We ran r2SCAN+rVV10 on the reaction N-H* + Hf(NEtMe)4 → N-Hf(NEtMe)3* + HNEtMe (Hf(NEtMe)4 = tetrakis(ethylmethylamido)hafnium) at a full inhibitor layer of acetylacetone (enol) (bound by Hacac + NH2* → C5H7O2* + NH3; 3.4 per nm²), less one molecule per cell, on amorphous Si3N4 with 4.3 NH2 and 4.3 NH per nm² (1.16 nm² cell) (remark: not checked against measurements; crowded by its periodic images; from a constrained structure, not a true saddle; its edge-sharing tetrahedra may be unusually reactive; one patch of a glass that a learned potential made; the slab has a lower form) and found that its reaction barrier from the adsorbed state is 2.61 eV. We ran rev-vdW-DF2//r2SCAN+rVV10 on the reaction AsH3(g) → AsH2* + H* (dissociative adsorption; AsH2 goes to the In atom and H to the P atom) at the two atoms of one dimer (bare In and bare P) on bare InP (001) slab with a mixed-dimer 2×4 reconstruction (in-plane supercell area 2.77 nm²) (remark: r2SCAN+rVV10 missed its lab check on barriers) and found that its energy barrier measured from the adsorbed state is 0.81 eV, its transition-state energy relative to the separated reactants is 0.41 eV and its reverse reaction barrier is 1.32 eV. When the reaction C4H12NOSi* + H* → C4H13NOSi at a full inhibitor layer of bis(dimethylamino)dimethylsilane (bound by SiMe2(NMe2)2 + H* → SiC4H12N* + C2H7N; 0.7 per nm²) on methylated amorphous SiO2 (a model of SiOCH), with 2.8 Si-CH3 and 1.4 OH per nm² (1.45 nm² cell) is calculated with rev-vdW-DF2//r2SCAN+rVV10 (remark: r2SCAN+rVV10 missed its lab check on layers' densities and losses; from a constrained structure, not a true saddle; one patch of a glass that a learned potential made; the products lie above the transition state; the saddle may be that of another motion; the slab may have a lower form), the activation barrier is 5.35 eV. When the reaction O-H* + MoOF4 → O-MoF4(OH)* on TiN(111) with a full monolayer of O at the next-layer N lattice sites and 1/3 ML H bonded to O (in-plane cell area 0.93 nm²) is calculated with RPBE//r2SCAN+rVV10 (remark: r2SCAN+rVV10 missed its lab check on barriers; crowded by its periodic images; the adsorbed molecule is an ion), the reaction barrier from the adsorbed state is 0.67 eV. When the etch step (*Ge)2(*GeH)SiH + H2O(g) → (*Ge)(*GeH)SiH(OH) + *GeH (H2O breaking the Si-Ge back bond) on Si0.5Ge0.5(100)-2×1 with one H saturating the dangling bond of each dimer atom (at the Si atom initially bonded to one H (1.49 Å) and three Ge (2.38, 2.39, 2.45 Å), 2.39 Å bond cleaved, 1.22 nm² surface cell) is calculated with rev-vdW-DF2//r2SCAN+rVV10 (remark: r2SCAN+rVV10 missed its lab check on barriers; one random arrangement of the alloy), the activation energy Ea with respect to the adsorbed reactant state is 1.30 eV, the transition-state energy relative to the separated reactants is 1.09 eV, the activation energy of the reverse reaction is 1.09 eV and the ΔE‡_overall (maximum of Ej − Ei with state j after state i) is 1.30 eV. When the etch step *PtO + *O → PtO2(g) (the Pt is an adatom, and takes O from the terrace) on Pt(111) at a terrace loading of 8.4 O/nm² (1.07 nm² slab cell) is calculated with RPBE//r2SCAN+rVV10 (remark: not checked against measurements; the saddle may be that of another motion), the activation energy is 0.36 eV, the energy barrier of the back reaction from the adsorbed products is 1.93 eV and the overall activation barrier including product desorption (maximum energy increase from any state to a subsequent one) is 0.42 eV. When the reaction MoO2Br2 → MoO2Br* + Br* (opening one of the surface's Si-Si bonds) on dimerized Si(100)-(2×1) surface saturated with one H atom per dimer atom (in-plane cell area 1.18 nm²) is calculated with optB88-vdW//r2SCAN+rVV10 (remark: r2SCAN+rVV10 missed its lab check on barriers; a lower path may exist), the reaction barrier from the adsorbed state is 1.72 eV and the transition-state energy relative to the separated reactants is 1.16 eV. We ran optB88-vdW//r2SCAN+rVV10 on the reaction HfCp(NMe2)3 → C11H22HfN3* + H* (by C-H scission; HfCp(NMe2)3 = (cyclopentadienyl)tris(dimethylamido)hafnium) on pristine W(110) (in-plane cell area 1.13 nm²) (remark: r2SCAN+rVV10 missed its lab check on barriers; crowded by its periodic images; the adsorbed molecule has a nearly broken bond) and found that its reaction barrier from the adsorbed state is 0.66 eV. When the reaction N-H* + Ru(EtCp)(dmpd) → N-Ru(EtCp)* + Hdmpd (Ru(EtCp)(dmpd) = (2,4-dimethylpentadienyl)(ethylcyclopentadienyl)ruthenium) on (3 NH2 + 1 NH3) per 4 top Al atoms on AlN(0001) (in-plane cell area 1.00 nm²) is calculated with HSE06-D3(BJ)//r2SCAN+rVV10 (remark: r2SCAN+rVV10 missed its lab check on barriers; a higher saddle may lie on the way; crowded by its periodic images; the polar slab has an unscreened field), the reaction barrier from the adsorbed state is 2.97 eV and the transition-state energy relative to the separated reactants is 2.14 eV. We ran ωB97M-V//r2SCAN+rVV10 on the reaction BuPO3H2 → O2P(OH)Bu* + H* (by O-H scission; BuPO3H2 = butylphosphonic acid) on amorphous TiO2 surface with an OH density of 4.1 nm⁻² (in-plane cell area 1.46 nm²) (remark: r2SCAN+rVV10 missed its lab check on barriers; one patch of a glass that a learned potential made) and found that its reaction barrier from the adsorbed state is 0.42 eV and its transition-state energy relative to the separated reactants is -1.76 eV. When the reaction InMe3 → InMe2* + Me* (InMe3 = trimethylindium) on amorphous Al2O3 with 7.2 OH per nm² (1.11 nm² cell) is calculated with optB88-vdW//r2SCAN+rVV10 (remark: r2SCAN+rVV10 missed its lab check on barriers; includes a surface proton's move; one patch of a glass that a learned potential made; the slab has a lower form), the reaction barrier from the adsorbed state is 0.36 eV. We ran rev-vdW-DF2//r2SCAN+rVV10 on the reaction OctPO3H2 → C8H18O3P* + H* (by C-H scission; OctPO3H2 = octylphosphonic acid) on pristine Mo(110) (in-plane cell area 1.54 nm²) (remark: r2SCAN+rVV10 missed its lab check on barriers; crowded by its periodic images) and found that its reaction barrier from the adsorbed state is 0.73 eV. When the ligand transfer F* + TiCl4 → Cl* + TiFCl3, which hands Cl to a top Al atom (originally bonded to 6 F) on sixfold-coordinated site on the α-AlF3 (01-12) surface (1.92 nm² slab cell) is calculated with HSE06-D3(BJ)//r2SCAN+rVV10 (remark: r2SCAN+rVV10 missed its lab check on barriers; a higher saddle may lie on the way; a lower path may exist), the energy barrier from the adsorbed state is 1.38 eV, the transition-state energy relative to the separated reactants is -0.11 eV, the energy barrier of the back reaction from the adsorbed products is 0.90 eV and the overall activation barrier including product desorption (maximum energy increase from any state to a subsequent one) is 1.60 eV. We ran ωB97M-V//r2SCAN+rVV10 on the etch step *Ga + *OH + HF(g) + NH3(g) → *Ga-F + H2O(g) + NH3(g) (HF turning OH into H2O, with NH3 as the proton's relay, with its F going to Ga) on amorphous InGaZnO4 surface with an OH density of 6.9 nm⁻² (1.16 nm² slab cell) (remark: not checked against measurements; a higher saddle may lie on the way; one patch of a glass that a learned potential made; the saddle covers only a later part of the step; the surface is metastable, as it has a lower form) and found that its activation barrier from the start of the path is 0.24 eV, its transition-state energy relative to the separated reactants is -1.55 eV and its overall activation barrier including product desorption (maximum energy increase from any state to a subsequent one) is 1.45 eV. We ran RPBE//r2SCAN+rVV10 on the etch step *HfCl3 + HCl(g) → *HfCl3-Cl + H (on 1 O) (HCl splitting its H-Cl bond) on chlorinated m-HfO2(-111) with 2.3 terminal and 6.9 bridging Cl per nm² (1.31 nm² slab cell) (remark: not checked against measurements; includes the strain of a crowded layer) and found that its energy barrier from the adsorbed state is 1.89 eV, its transition-state energy relative to the separated reactants is 1.92 eV, its Ea,rev is 0.30 eV and its maximum energy climb along the reaction path, from any state to a later one is 1.92 eV. We ran RPBE//r2SCAN+rVV10 on the reaction TiBr4 → TiBr3* + Br* on pristine Cu(111) (in-plane cell area 0.88 nm²) (remark: r2SCAN+rVV10 missed its lab check on barriers; a lower path may exist; a structure isn't fully relaxed) and found that its reaction barrier from the adsorbed state is 0.10 eV and its transition-state energy relative to the separated reactants is 0.63 eV.